| Crystal | Space group | Functional | Result |
|---|---|---|---|
| intermetallic LaYNi$_2$ | Pmc2$_1$ | r²SCAN | number of 3d electrons per nickel atom in filled states 8.9; occupied Ni 3d band centre relative to E$_F$ -1.77 eV |
| C$_{18}$H$_{18}$BNO | P$\bar{1}$ | r2SCAN+rVV10 | number of 2p electrons per oxygen atom in filled states 4.1; VBM-referenced center of mass of the occupied O 2p partial DOS -5.58 eV; number of 2p electrons per nitrogen atom in filled states 3.1; VBM-referenced center of mass of the occupied N 2p partial DOS -6.19 eV |
| BaSbTe$_2$F | P4/nmm | r2SCAN+rVV10 | number of 5s electrons per tellurium atom in filled states 1.8; VBM-referenced center of mass of the occupied Te 5s partial DOS -10.57 eV; number of 5p electrons per tellurium atom in filled states 4.6; VBM-referenced center of mass of the occupied Te 5p partial DOS -1.87 eV; number of 2p electrons per fluorine atom in filled states 5.7; VBM-referenced center of mass of the occupied F 2p partial DOS -5.22 eV |
| Zn$_2$Hf$_4$CN | P$\bar{3}$m1 | r²SCAN | number of 2p electrons per nitrogen atom in filled states 4.1; occupied N 2p band centre relative to E$_F$ -5.65 eV |
| intermetallic La$_3$Co$_4$Al$_4$ | I$\bar{4}$3m | r²SCAN | number of 3p electrons per aluminum atom in filled states 2.2; occupied Al 3p band centre relative to E$_F$ -2.14 eV |
| SbS$_8$Cl$_3$ | P$\bar{1}$ | r2SCAN+rVV10 | number of 5s electrons per antimony atom in filled states 1.9; VBM-referenced center of mass of the occupied Sb 5s partial DOS -7.64 eV; number of 5p electrons per antimony atom in filled states 2.1; number of 3p electrons per sulfur atom in filled states 4.1; number of 3p electrons per chlorine atom in filled states 5.4; VBM-referenced center of mass of the occupied Cl 3p partial DOS -2.46 eV |
| Ba$_2$GeO$_4$ | Pnma | r²SCAN | number of 2p electrons per oxygen atom in filled states 5.2; VBM-referenced center of mass of the occupied O 2p partial DOS -1.39 eV |
| ZrAlSbO$_6$ | P4$_2$nm | r²SCAN | number of 5p electrons per antimony atom in filled states 1.1; VBM-referenced center of mass of the occupied Sb 5p partial DOS -5.06 eV; number of 2p electrons per oxygen atom in filled states 5.0; VBM-referenced center of mass of the occupied O 2p partial DOS -2.76 eV |
| C$_8$H$_{12}$CuN$_4$O$_6$V$_2$ | P2$_1$/c | r2SCAN+rVV10 | number of 2p electrons per oxygen atom in filled states 4.8; VBM-referenced center of mass of the occupied O 2p partial DOS -3.12 eV; number of 2p electrons per nitrogen atom in filled states 3.3; VBM-referenced center of mass of the occupied N 2p partial DOS -5.19 eV; number of 1s electrons per hydrogen atom in filled states 0.7; VBM-referenced center of mass of the occupied H 1s partial DOS -6.14 eV |
| rubidium cerium plutonium selenide (Rb$_4$Ce$_3$PuSe$_8$) | R$\bar{3}$m | r2SCAN+rVV10 | number of 4p electrons per rubidium atom in filled states 6.0; VBM-referenced center of mass of the occupied Rb 4p partial DOS -11.68 eV; number of 5d electrons per cerium atom in filled states 1.7; number of 4f electrons per cerium atom in filled states 1.2; VBM-referenced center of mass of the occupied Ce 4f partial DOS -0.24 eV; number of 6d electrons per plutonium atom in filled states 2.0 |
| intermetallic CaPd$_3$In$_2$ | P6$_3$/mmc | r²SCAN | number of 4d electrons per palladium atom in filled states 9.4; occupied Pd 4d band centre relative to E$_F$ -2.97 eV; number of 5s electrons per indium atom in filled states 1.2; occupied In 5s band centre relative to E$_F$ -5.78 eV; number of 5p electrons per indium atom in filled states 2.1; occupied In 5p band centre relative to E$_F$ -2.91 eV |
| Co3NiAl4 | P4/mmm | r²SCAN | number of 3d electrons per cobalt atom in filled states 8.1; occupied Co 3d band centre relative to E$_F$ -2.00 eV; number of 3d electrons per nickel atom in filled states 9.0; occupied Ni 3d band centre relative to E$_F$ -2.54 eV; number of 3p electrons per aluminum atom in filled states 2.3; occupied Al 3p band centre relative to E$_F$ -4.45 eV |
| intermetallic Y$_4$ZnGa$_3$ | Imm2 | r²SCAN | number of 4d electrons per yttrium atom in filled states 2.0; occupied Y 4d band centre relative to E$_F$ -1.57 eV; number of 3d electrons per zinc atom in filled states 9.9; occupied Zn 3d band centre relative to E$_F$ -7.13 eV; number of 4s electrons per gallium atom in filled states 1.1; occupied Ga 4s band centre relative to E$_F$ -6.23 eV |
| lanthanum yttrium cobalt silicide (LaYCo$_2$Si$_4$) | Amm2 | r²SCAN | number of 5d electrons per lanthanum atom in filled states 2.4; occupied La 5d band centre relative to E$_F$ -2.85 eV; number of 4f electrons per lanthanum atom in filled states 0.2; occupied La 4f band centre relative to E$_F$ -1.80 eV; number of 4d electrons per yttrium atom in filled states 2.2; occupied Y 4d band centre relative to E$_F$ -2.73 eV |
| intermetallic Zr$_4$Pt$_2$In$_5$ | P2/m | r²SCAN | number of 5p electrons per indium atom in filled states 2.2; occupied In 5p band centre relative to E$_F$ -3.00 eV |
| gold indium antimonide (Au$_2$InSb) | Amm2 | r²SCAN | number of 5d electrons per gold atom in filled states 9.6; occupied Au 5d band centre relative to E$_F$ -4.94 eV; number of 5s electrons per indium atom in filled states 1.5; occupied In 5s band centre relative to E$_F$ -5.15 eV; number of 5p electrons per indium atom in filled states 2.0; occupied In 5p band centre relative to E$_F$ -3.92 eV |